Calculations on LaCr4Al8 [I4/mmm] with DFT (r2SCAN) yield a log moment slope with log volume of 0.88 and a hydrostatic bulk modulus of 92.2 GPa.
With DFT (r2SCAN), we obtain for CeNiGa2 [Cmmm] a log moment slope with log volume of 1.46 and a hydrostatic bulk modulus of 85.6 GPa.
Calculations on MoNiPt6 [P4/mmm] with DFT (r2SCAN) yield a log moment slope with log volume of 3.08 and a hydrostatic bulk modulus of 258 GPa.
With DFT (r2SCAN), we obtain for layered perovskite Sr2RuO4 [I4/mmm] a log moment slope with log volume of 0.12 and a hydrostatic bulk modulus of 145 GPa.
Calculations on Sr2CoScAsO3 [P4/nmm] with DFT (r2SCAN) yield a log moment slope with log volume of 0.69 and a hydrostatic bulk modulus of 98.7 GPa.
Calculations on Sc2NiGeSi [C2/m] with DFT (r2SCAN) yield a log moment slope with log volume of 0.21 and a hydrostatic bulk modulus of 120 GPa.
Calculations on MnCoSb [Fm-3m] with DFT (r2SCAN) yield a log moment slope with log volume of 0.40 and a hydrostatic bulk modulus of 100 GPa.
With DFT (r2SCAN), we obtain for VMo2NiP4 [P-3m1] a log moment slope with log volume of 9.84 and a hydrostatic bulk modulus of 170 GPa.
With DFT (r2SCAN), we obtain for VFe6Si [P4/mmm] a log moment slope with log volume of 1.28 and a hydrostatic bulk modulus of 154 GPa.
With DFT (r2SCAN), we obtain for Nb6VMo5 [Immm] a log moment slope with log volume of 3.56 and a hydrostatic bulk modulus of 206 GPa.
Calculations on Y4CoGa3 [Pmm2] with DFT (r2SCAN) yield a log moment slope with log volume of 0.87 and a hydrostatic bulk modulus of 67.8 GPa.
Calculations on Sc3V2Si3 [P63/mcm] with DFT (r2SCAN) yield a log moment slope with log volume of 3.54 and a hydrostatic bulk modulus of 98.4 GPa.
Calculations on La3Co2Ni4 [C2/m] with DFT (r2SCAN) yield a log moment slope with log volume of 1.12 and a hydrostatic bulk modulus of 85.2 GPa.
With DFT (r2SCAN), we obtain for VNiRuPt [Pmmm] a log moment slope with log volume of 5.84 and a hydrostatic bulk modulus of 226 GPa.
Calculations on Cr3FeB2 [Fmm2] with DFT (r2SCAN) yield a log moment slope with log volume of 4.81 and a hydrostatic bulk modulus of 249 GPa.
Calculations on Sr5Zn2Sn [I4/mcm] with DFT (r2SCAN) yield a log moment slope with log volume of -1.95 and a hydrostatic bulk modulus of 25.3 GPa.